First-principles data

* cubic BaNbO₃: DFT (r2SCAN) plasma energy (minimum over polarisation directions) 4.67 eV, second-highest principal plasma energy divided by the highest 1, total solar absorptance of a smooth, flat surface 38 %, luminous transmittance in daylight (10 nm film) 97 %, Q_LSP (−ε′/ε″) at 633 nm 3.26, R(633 nm) 74 %